First-principles data

| Formula | Symmetry | System | Method | Remark | Result |
|---|---|---|---|---|---|
| luzonite-type Ga₀.₇₅Al₀.₂₅As | - | - | r2SCAN | - | mean static permittivity 12.6; mean polar phonon 38 meV; mean phonon 25 meV |
| TlTbS2 | R-3m | - | r2SCAN+rVV10 | - | mean on site force constant (Tl) 27 N/m; mean on site force constant (Tb) 134 N/m; mean on site force constant (S) 91 N/m |
| ordered Mg₀.₅Cd₀.₅Te₀.₅Se₀.₅ | R3m | - | r2SCAN+rVV10 and r2SCAN | - | largest shear thickness coupling k2 1.9 %; largest clamped film e31f 0.20 C/m²; largest harvesting figure 0.52 GPa |
| La15GdO24 | C2 | - | r2SCAN and HSE06 | signs depend on the cell's orientation | piezoelectric stress coefficient (e34) -0.04 C/m²; piezoelectric stress coefficient (e36) 0.00 C/m² |
| alpha′-Ag3In | Pm-3m | - | r2SCAN | - | mean phonon frequency (Ag) 93 cm-1; mean phonon frequency (In) 100 cm-1 |
| Cd₂UO₅ | C2/c | - | r2SCAN | - | mean on site force constant (Cd) 130 N/m; mean on site force constant (U) 613 N/m; mean on site force constant (O) 159 N/m |
| Ga4As3P | P-43m | Ga 2p3/2 core level | HSE06 | - | binding energy from the valence band top 1113.69 eV |
| half-Heusler NbCoGe | - | - | r2SCAN | signs depend on the cell's orientation | piezoelectric stress coefficient (e14) -0.54 C/m² |